wurtzite CoO(0001) with 5.7 bridging OH per nm² (a model of cobalt's native oxide) versus amorphous SiO2 with 4.1 OH per nm², initial uptake of tricarbonyl(trimethylenemethane)ruthenium after the inhibitor acetic acid (100 Pa; a layer with a one-molecule gap in each cell wherever it stays), precursor at 10 Pa by transition-state theory on rev-vdW-DF2//r2SCAN+rVV10 (no better than guessing on published processes) (remark: this method missed its lab check on sticking probabilities; first steps on ideal surfaces, not a film's selectivity; one patch of a glass that a learned potential made; the limits are for a further step that takes 1 s or no time; the reference surface relaxed to a lower form; the slab has a lower form; this approach missed its lab check on selectivity; this method nearly closes the oxide's gap; uptake on oxidised Co may be too high) => lower limit of log10 of the uptake rate on oxidized Co over that on SiO2 at 150 °C -2.9, upper end of the estimated range of log10 of the oxidized Co to SiO2 uptake rate ratio at 150 °C -1.4